DFT results

α-cristobalite SiO2(101) with 4.9 single silanols per nm², reaction O-SiH2(NHtBu)* + HCOOH → O-SiH2(O2CH)* + tBuNH2 (co-reactant's ligand exchange; following O-H* + SiH2(NHtBu)2 → O-SiH2(NHtBu)* + tBuNH2; the grafted Si is bonded to one O of the surface), 1.63 nm² cell
functional: HSE06-D3(BJ)//r2SCAN+rVV10
remark: not checked against measurements; the by-product is still bonded
E(adsorbed products before desorption) − E(separated reactants): -0.42 eV
desorption energy E_des of the gaseous product: 0.45 eV

molybdenum disilicide (MoSi2) (space group I4/mmm), Cl at a vacancy trap on the Si sublattice, Cl next to 5 Mo and 9 Si, including the vacancy's formation, Cl taken from HCl with release of H2, removed Si referred to the pure element
functional: r2SCAN+rVV10 on rescaled r2SCAN geometries
remark: not checked against measurements; vacancy energies converge slowly with the cell's size in this crystal
E_sol (no ZPE): 4.52 eV
solution energy including r2SCAN zero-point energy: 4.52 eV